DFT results

[GGA-PBEsol] AuCu7Sn8 [P2/m], Bi substituting for Sn (site 3 of 3), 1 in 16: substitution energy E_sub = 0.41 eV
[r²SCAN] beta-BiFeO₃ [Pnma], (100) surface plane, 8.3 Å thick film (remark: not the ground state): conduction band minimum below the vacuum level = 4.74 eV
[HSE] Li₂SnGeS₄ [Cm]: theoretical max. energy gap near EF = 2.699 eV, theoretical E_gap (HOMO-LUMO) = 2.699 eV
[optB88-vdW] LiBa2RuO6 [Fm-3m], (110) surface, 5.6 Å film: DOS near EF (about ±0.2 eV) = 0.330 states/eV per atom, spin polarization around the Fermi energy = 65.06 %, largest on-site spin moment = 0.540 μ_B
[GGA-PBEsol] Sr-Mg-Ag compound SrMg₂Ag₄ [I4/mmm] (remark: without LO-TO splitting): highest optical phonon frequency at Γ = 354 cm⁻¹
[r²SCAN] Mg-Cu-In compound MgCu₂In [Fm3̄m], (110) surface plane, 6.6 Å thick film: theoretical band gap Eg = 0.00 eV
[r²SCAN] Co3Pd2 [P3m1]: a-axis lattice constant = 2.642 angstrom, c lattice constant = 20.95 angstrom
[r²SCAN] ZrAuIn [F-43m] (remark: doubtful: two programs disagree under PBEsol): optical constant n at 193 nm = 1.406
[HSE] VO₂(R), Y_V, on 1 of 8 sublattice sites: DOS near EF (about ±0.4 eV) = 0.062 states/eV per atom, spin polarization around the Fermi energy = 100 %, net spin magnetization integrated over the cell = 6 μ_B, largest on-site spin moment = 0.924 μ_B
[DFT-LDA] Ge4C [P-1], In substituting for Ge (site 4 of 4), 1 in 24: DOS near EF (about ±0.4 eV) = 0.096 states/eV per atom
[r²SCAN] Nb₈Fe₂PdSb₄ (niobium iron palladium antimonide) [C2], Ti_Nb, on 1 of 16 sublattice sites: substitution energy E_sub = -0.46 eV
[r²SCAN] Sr-Ag-Sn compound SrAg₆Sn₂ [P4/mmm], Pd_Ag (14-fold site), on 1 of 24 sublattice sites: a-axis lattice constant = 4.711 angstrom, c lattice constant = 8.932 angstrom, mean dopant-site bond length (CN = 14) = 2.996 angstrom, atomic volume change ΔΩ/Ω0 = -0.373 %